Computed values

KPdPuSe3 (potassium palladium plutonium selenide) (Cmcm) / HSE06 / theoretical bandgap: 0.00 eV
C6H12O (Pc) / HSE06 / theoretical bandgap: 7.16 eV
SrAgPaS4 (strontium silver protactinium sulfide) (Imma) / r²SCAN+rVV10 / theoretical bandgap: 0.99 eV
Fr3TlAs (francium thallium arsenide) (Cmcm) / r²SCAN+rVV10 / theoretical bandgap: 0.00 eV
Sr3CrTa2O9 (strontium chromium tantalum oxide) (P-3m1) / HSE06 / theoretical bandgap: 0.00 eV
Fe-Pd-Zn compound FePd4Zn (P4/mmm) / HSE06 / theoretical bandgap: 0.00 eV
RbBrCl (I4/mmm) / HSE06 / theoretical bandgap: 3.32 eV
BiCoFeO5 (bismuth cobalt iron oxide) (Pbam) / HSE06 / theoretical bandgap: 0.00 eV
Cs3LiMn2Br9 (P-3m1) / HSE06 / theoretical bandgap: 0.00 eV
CsPb2MnCl8 (cesium lead manganese chloride) (P-1) / HSE06 / theoretical bandgap: 2.05 eV
Ni2EuPH (Cmcm) / HSE06 / theoretical bandgap: 0.00 eV
BaRh2(SeO3)4 (P2/c) / HSE06 / theoretical bandgap: 3.40 eV
C19H17BrO2 (P21) / HSE06 / theoretical bandgap: 4.14 eV
Ti-Mn-Ir compound Ti6MnIr5 (Cmmm) / r²SCAN / theoretical bandgap: 0.00 eV
LiCeF5 (lithium cerium fluoride) (I41/a) / HSE06 / theoretical bandgap: 4.51 eV
CeAmV2O8 (cerium americium vanadium oxide) (I-4m2) / HSE06 / theoretical bandgap: 1.75 eV